Crystal  Symmetry  Method  Result
TaW₃B₄  Pmm2  DFT-r2SCAN  real part of the dielectric constant at a wavelength of 633 nm -6.3; ε″(633 nm) 16
CaZnGe  P4/nmm  DFT-r2SCAN  volume 21.0 Å3/atom
InCrCl₆  C2  r²SCAN+U+rVV10  E_hull 7 meV per atom; density 3.24 g/cm3
ZrIrB₄  Pbam  DFT-r2SCAN  electric field gradient Vzz at Zr -0.85 ×10²¹ V/m²; quadrupole asymmetry parameter for zirconium 0.01; magnitude of the Zr quadrupole coupling constant 3.62 MHz; max. NQR freq. (Zr) 1.09 MHz
HfZrNi  Cm  DFT-r2SCAN  ħω_p 2.90 eV; r.m.s. Fermi speed 2.57 ×10⁵ m/s; resistivity–mean free path product (ρλ) 16.1 ×10⁻¹⁶ Ω m²; minimum unscreened plasma frequency 2.38 eV; maximum plasma frequency 3.39 eV; ρλ product along the best axis 12.3 ×10⁻¹⁶ Ω m²
MoCrNi₁₄  P4/mmm  DFT-r2SCAN  density of states at the Fermi level 1.17 per eV per atom
Sr₂AuGa₃Al₄  P4̄m2  DFT-r2SCAN  NN Ga–Al separation 2.59 angstrom; NN Au–Al separation 2.60 angstrom; NN Sr–Ga separation 3.34 angstrom
ScPdIn₂  Cmcm  DFT-r2SCAN  n(In 5p) per atom summed over filled states 2.3; EF-referenced center of mass of the occupied In 5p partial DOS -2.98 eV